DFT results

crystal & space group & case & theory & remark & result \\
\hline
wurtzite CoO(0001) with 5.7 bridging OH per nm² (a model of cobalt's native oxide) & - & reaction O-H* + Mo(NMe2)4 → O-Mo(NMe2)3* + HNMe2 (Mo(NMe2)4 = tetrakis(dimethylamido)molybdenum), 1.40 nm² cell, gas at 10 Pa & transition-state theory on r²SCAN+rVV10 & not checked against measurements & Arrhenius activation energy of desorption of the gaseous product (250 °C) 0.70 eV; log10 of the prefactor of desorption of the gaseous product in s⁻¹ (250 °C) 18.5; log10 of the rate constant of desorption of the gaseous product in s⁻¹ (250 °C) 11.8 \\
F-doped InGaZnO4 (R3m, 6.25% of O sites substituted, 3.1×10²¹ cm⁻³) & - & crystal with Ga and Zn in separate layers, periodic array of neutral dopants, site beside 1 Ga and 3 Zn, at the undoped r2SCAN lattice, site symmetry 3m, no spin-orbit coupling & TASK on r²SCAN geometries & the same calculation in HSE06 missed its lab check; another form is close in energy, and other methods may prefer it & optical effective mass along c (undoped host with as many electrons in rigid bands) 1.07 m_e; optical effective mass perpendicular to c (undoped host with as many electrons in rigid bands) 0.549 m_e \\
nickel monoaluminide (NiAl) & Pm-3m & unsupported (110) film with a thickness of 3.04 nm, made, 15 atomic planes, ordered array of 8.6 F adatoms per nm² on the upper surface & PBEsol on rescaled r²SCAN geometries & not checked against measurements & adsorption energy per F atom (against ½ F2, negative if bound, without zero-point energy) -3.70 eV \\
Ru (0001), bare & - & reaction SiH(NMe2)3 → Si(NMe2)3* + H* (SiH(NMe2)3 = tris(dimethylamino)silane) at a full inhibitor layer of (dimethylamino)trimethylsilane (bound by SiMe3(NMe2) → SiC5H14N* + ½ H2; 1.9 per nm²), simulation cell cross-section 1.57 nm² & rev-vdW-DF2//r²SCAN+rVV10 & not checked against measurements; the inhibitors move aside, over an unknown barrier & reaction energy (from the separated reactants to the adsorbed products) -0.90 eV \\
SiCl3OCH3* → SiCl2OCH3* + Cl* on the Si-terminated TaSi2(10-12) surface & - & - & harmonic transition-state theory on RPBE//rev-vdW-DF2 & the reactant is unbound in this method, so this means little & log10 of the forward rate constant in s⁻¹ (200 °C) 4.4; log10 of the forward rate constant in s⁻¹ (300 °C) 5.9; log10 of the forward rate constant in s⁻¹ (400 °C) 6.9 \\
β-Si3N4 & P63/m & interstitial Ta, charge +3, spin 1, about S6 symmetry, nucleus: Si with 4 N at 1.72 to 1.75 Å, 4.55 Å from the atom with the most spin, mean of 6 alike & DD-PBE0 on HSE06 geometries & the isotropic part lacks core polarization & isotropic ²⁹Si hyperfine coupling a -0.38 MHz; axial ²⁹Si hyperfine coupling b (A∥ = a + 2b) -0.13 MHz \\
Ti adatom on Al/Ti-terminated L10 TiAl(101) & - & ideal bulk-truncated surface & RPBE & the same calculation in r2SCAN missed its lab check on pure metals' adatoms; uses lower magnetic states in which it wasn't relaxed & migration barrier (along [010]) 0.20 eV; activation energy of diffusion, formation plus migration (along [010], stoichiometric crystal at 300 °C) 1.49 eV; migration barrier (across [010]) 0.53 eV; activation energy of diffusion, formation plus migration (across [010], stoichiometric crystal at 300 °C) 1.82 eV \\
4H-SiC & P63mc & Mo on Si's site, on the 2a site with 4 C neighbours at a mean 1.88 Å & G0W0 from r²SCAN + r²SCAN relaxation energies & less sure for a partly filled d or f shell; the host's gap may be too narrow; not converged with the cell's size; not checked against measurements & transition level above valence band (+2/+1) 0.78 eV \\
Cu lattice-matched in-plane to an Ni(110) substrate & - & 2 monolayers & r²SCAN+rVV10 & - & work function 4.44 eV; shortest distance from the first layer to substrate Ni 2.50 Å; Bader charge per atom of the first layer -0.01 e; magnitude of the top layer's Hirshfeld spin moment per atom 0.02 μB; top layer's d-band centre relative to the Fermi level -2.43 eV \\
underdense amorphous InGaZnO4 of density 5.24 g/cm³ & - & Ga atom (bonded to 4 O; 3.03 Å from the defect) at an O vacancy (charge 0; the missing O was bonded to 1 Ga and 2 Zn; nearest metals Ga at 1.6 Å, Zn at 1.7 Å, Zn at 2.1 Å, Zn at 2.9 Å and Ga at 3.0 Å) & LAK on r²SCAN geometries & such values missed their lab check; a learned potential made the glass; includes a lasting rearrangement of the glass; the sign means little, as η is near 1 & quadrupole coupling C_Q of ⁷¹Ga 14.7 MHz \\
interstitial H at the coincidence interface of C54 TiSi2(001) with Ru(0001) & - & 1 solute atom per 0.79 nm², 1:3 surface cell match, 29.9° rotation, Ru strained by 2% and 1.4%, a < b < c setting & RPBE & the same calculation in r2SCAN missed its lab check; an idealized interface, with no sites tried inside the Ru; the conductor would break within itself first & Rice-Wang change in the work of separation per solute atom (negative if embrittling) (solute on the Ru fracture surface) -1.01 eV \\
I in place of one Si atom 1.5 Å below the Si-terminated IrSi(011) surface & - & axes b < a < c & BEEF-vdW on rescaled rev-vdW-DF2 geometries & the same calculation in rev-vdW-DF2 missed its lab check on pure metals; a whole plane shifted sideways, so it may depend on the slab's size; metastable, as the impurity lies over 1 eV lower away from the site; reference state: a whole plane shifted sideways, so it may depend on the slab's size & segregation energy (from the like site 4.5 Å deep, negative if this site is favored) 0.08 eV \\
alpha-cristobalite SiO2 (101) surface carrying 4.9 × 10¹⁴ single silanols/cm² & - & band of the scissor of NH2 bonded to Hf (one mode per cell) at the reacting site after the step O-HfCl3* + NH3 → O-HfCl2(NH2)* + HCl (earlier: HfCl4 binds at O-H and loses Cl as HCl), supercell cross-section 1.6 nm² & DFT (PBEsol) & not checked against measurements; the product may have lower forms; rough, from few k-points & infrared intensity (per cell, summed over both in-plane directions) 47 km/mol \\
Si(111), with one H on each top Si atom & - & band of the antisymmetric deformation of CH3 bonded to Si (6 modes per cell) at the reacting site after the step Si-H* + SiMe3(NMe2) → Si-SiMe3* + HNMe2, 1.2 nm² cell & r²SCAN+rVV10 & the product may have lower forms & harmonic wavenumber (intensity-weighted mean) 1438 cm-1; harmonic wavenumber with D in place of H 1038 cm-1 \\
epsilon-Ti2N & P42/mnm & (110) top surface, current in that plane and perpendicular to [001], single crystal with fully diffuse surfaces & r²SCAN + a Boltzmann size-effect model & not checked against measurements; its bulk resistivity comes from a calculation that missed its lab check & square-wire resistivity at 295 K (5 nm wide) 80.4 μΩ cm; square-wire resistivity at 295 K (10 nm wide) 58.3 μΩ cm; square-wire resistivity at 295 K (20 nm wide) 47.3 μΩ cm \\
SrNbO3/t-PbZr0.5Ti0.5O3 (P4mm)/SrNbO3 (001) junction with SrO-terminated electrodes at zero bias (short circuit) & - & 17 cation planes thick, ending in (Zr,Ti)O2, ordered alloy, cubic perovskite SrNbO3 strained to fit the film, abrupt single-domain model & LDA on r²SCAN+rVV10 geometries & not checked against measurements; sensitive to the k-mesh; carriers spilled into the film in r2SCAN+rVV10, so barriers and fields reflect a pinned band edge, not the interface & out-of-plane electric field in the film (negative if it opposes the polarization) -2.3 MV/cm \\
ZrO2:Ce (6.25 cat%) in the monoclinic P21/c phase & - & +3% biaxial strain relative to the polar phase's (111) plane, lowest-energy orientation for this phase, one Zr30Ce2O64 SQS cell & r²SCAN+rVV10 & - & effective coordination number of Ce 6.6; mean bond length of Ce 2.258 Å; effective coordination number of Zr 6.7; mean bond length of Zr 2.148 Å; effective coordination number of O 3.4; mean bond length of O 2.151 Å \\
the gas-phase dissociation AlH(SiH3)⁻ → Al(SiH3)⁻ + H & - & - & ωB97M-V//ωB97X-D3(BJ) & not checked against measurements & dissociation energy at 0 K 3.04 eV \\
3-layer stack of BN in Ab Bc Ab stacking & - & bottom-up stacking notation, uppercase anions & r²SCAN+rVV10 & - & lattice constant (fixed at the lone layer's) 2.498 Å; electrostatic potential step (vacuum above minus below) 0.0 mV; out-of-plane 2D polarization (positive upward) 0.000 pC/m \\
gas-phase dissociative electron attachment e⁻ + IrMe → Ir + CH3⁻ & - & - & ωB97M-V//ωB97X-D3(BJ) & not checked against measurements & thermochemical threshold energy at 0 K 2.79 eV \\
amorphous In-Zn mixed oxide with a molar In-to-Zn ratio of 1:3 & - & O atom (neighbours Zn at 1.94 Å (which has 4 O), Zn at 1.99 Å (4 O), Zn at 2.00 Å (4 O), Zn at 2.22 Å (5 O)), non-defective cell, melt-quench realization 2, spectrum broadened by 1 eV, photon energies calibrated using the experimental ZnO peak & r²SCAN with a full core hole & not checked against measurements; a learned potential made the glass & peak cross-section of the O K-edge absorption (1st of 3 peaks) 1.07 Mb; peak cross-section of the O K-edge absorption (2nd of 3 peaks) 0.41 Mb; peak cross-section of the O K-edge absorption (3rd of 3 peaks) 0.46 Mb \\
adlayer of HfCp on Si-terminated HfSi(210) (axes b < c < a) & - & cell cross-section 1.07 nm^2 & rev-vdW-DF2 & lies above a mixture of thinner and denser layers in rev-vdW-DF2 & work function (1.9 per nm²) 3.41 eV; mean Bader charge per adsorbate (1.9 per nm²) 0.38 e \\
amorphous In-Zn mixed oxide with a molar In-to-Zn ratio of 1:1 & - & Zn atom (neighbours O at 1.96, 1.97 and 2.01 Å; H at 1.75 Å; nearest metal Zn at 2.74 Å; 1.75 Å from the defect) at an O vacancy holding one H (charge +1; as H on metal; the missing O was bonded to 1 In and 3 Zn; nearest metals Zn at 1.9 Å, Zn at 2.0 Å, Zn at 2.2 Å, In at 2.4 Å and Zn at 3.0 Å) & r2SCAN meta-GGA & such values missed their lab check; a learned potential made the glass & quadrupole coupling C_Q of ⁶⁷Zn 24.8 MHz; field-gradient asymmetry η 0.62 \\
gas-phase dissociative electron attachment e⁻ + MoCl4(OEt) → MoCl4 + OEt⁻ & - & - & B2GP-PLYP-D3(BJ)//ωB97X-D3(BJ) & not checked against measurements & thermochemical threshold energy at 0 K 0.95 eV \\
bilayer of α-In2Se3-type Ga2Se3 (fourfold side down) sliding from AbBcA BcCaB to AbBcA CaAbC stacking & - & bottom-up stacking notation, uppercase anions & HSE06-D3(BJ) on r²SCAN+rVV10 geometries & not checked against measurements & change in the electrostatic potential step (vacuum above minus below) -13.2 mV; switchable 2D polarization (half the magnitude of the change in the vertical dipole per area) 0.058 pC/m \\
a-HfO2 (6.7 OH/nm²) & - & reaction O-[C5H13O2Si]* + Hf(NMe2)4 → O-Hf(NMe2)3* + [C5H13O2Si]NMe2* (Hf(NMe2)4 = tetrakis(dimethylamido)hafnium) at a full inhibitor layer of trimethoxy(propyl)silane (bound by Si(nPr)(OMe)3 + H* → SiC5H13O2* + CH4O; 2.5 per nm²), 1.19 nm² slab cell, gas phase at 10 Pa & transition-state theory on rev-vdW-DF2//r²SCAN+rVV10 & not checked against measurements; from a constrained structure, not a true saddle; one patch of a glass that a learned potential made; the final products' energy is unknown; with estimated vibrations & log10 of the net rate per site in s⁻¹, ignoring competing reactions (150 °C) -44.9; log10 of the net rate per site in s⁻¹, ignoring competing reactions (250 °C) -37.8; log10 of the net rate per site in s⁻¹, ignoring competing reactions (350 °C) -33.0 \\
wurtzite Ga0.75Sc0.25N with Al on 33.3% of the cation sites & - & stress-free, one quasi-random Ga20Al16Sc12N48 cell & DFT-LDA & not checked against measurements & longitudinal sound speed along c at open circuit 7.93 km/s \\
Mo (110), bare & - & reaction MoCl5 → MoCl5* (between the inhibitors) at a full inhibitor layer of butanethiol (bound by BuSH → C4H9S* + ½ H2; 5.9 per nm²), 1.54 nm² slab cell, gas phase at 10 Pa & transition-state theory on r²SCAN+rVV10 & not checked against measurements; each molecule is taken to wait as the bound ion; from a constrained structure, not a true saddle; the adsorbed precursor is ionized, so this holds only at about one per cell; the inhibitors move aside, over an unknown barrier; the top may be a constrained point on the way into the layer; with estimated vibrations & log10 of the prefactor of the reaction from the adsorbed state in s⁻¹ (400 °C) 12.4; log10 of the rate constant of the reaction from the adsorbed state in s⁻¹ (400 °C) -7.6 \\
K adatom on a freestanding GaS monolayer & - & - & dielectric-dependent range-separated hybrid r²SCAN & such values missed their lab check & transition level above valence band (+1/0) 3.32 eV; transition level below conduction band (+1/0) 0.97 eV; transition level relative to the vacuum level (+1/0) -4.02 eV; transition level above valence band (0/-1) 3.48 eV; transition level below conduction band (0/-1) 0.81 eV; transition level relative to the vacuum level (0/-1) -3.85 eV \\
a free-standing (11-20) film of 6 cation layers cut from α (corundum, R-3c) Al2O3 & - & indexed on a 4.8 × 4.8 × 13.0 Å cell, with 1 × (O replaced by 2 F) on each face per 36 Å² cell & r²SCAN+rVV10 & the same calculation in HSE06 missed its lab check; the k-mesh can miss a band edge & ionisation energy (from the bulk band edge, mean of both faces) 8.60 eV \\
scission of the Si-N bond of Si(NH2)3-NH2 (a Si3N4 model cluster) by H2F3⁻ in aqueous solution & - & with 3 extra explicit water molecules and 1 M etchant, via an associative route & ωB97M-V/C-PCM//B3LYP-D4 & this method missed its lab check & Gibbs energy of the reactant complex relative to the separated reactants (25 °C) 7.1 kJ/mol; Gibbs energy of the first transition state relative to the separated reactants (Si-F forms, 25 °C) 31.8 kJ/mol; Gibbs energy of the intermediate relative to the separated reactants (adduct, 25 °C) -30.7 kJ/mol; Gibbs energy of the second transition state relative to the separated reactants (Si-N breaks and H transfer, 25 °C) -9.7 kJ/mol; Gibbs energy of the product complex relative to the separated reactants (25 °C) -67.2 kJ/mol \\
amorphous In-Ga-Zn oxide (In:Ga:Zn = 5:1:3) & - & Zn atom (neighbours O at 1.93, 1.97, 2.01 and 2.02 Å; nearest metal In at 3.05 Å; 2.17 Å from the defect) at interstitial H (charge +1; as a hydroxyl; nearest metals Zn at 2.2 Å, Ga at 2.5 Å, In at 2.7 Å, In at 2.7 Å and In at 2.7 Å) & r²SCAN ΔSCF & not checked against measurements; a learned potential made the glass; the structure isn't a minimum in HSE06; without the cell's charged background, about 0.2 eV higher per unit of positive charge & core-level Zn 2p binding-energy shift (relative to its element's mean in the defect-free film) 0.29 eV \\